{"formula": "4H-SiC (P63mc) with Bi on 0.781% of the Si sites (3.8×10²⁰ cm⁻³)", "case": "periodic array of neutral dopants, site beside 4 C (quasi-cubic), at the undoped r2SCAN lattice, site symmetry 3m, no spin-orbit coupling", "xc": "TASK on r²SCAN geometries", "remark": "not checked against measurements; another form is close in energy, and other methods may prefer it", "bismuth character of the conduction band edge [%]": 2.1, "difference in conduction band edge energy between spin channels (minority minus majority) [eV]": 0.004}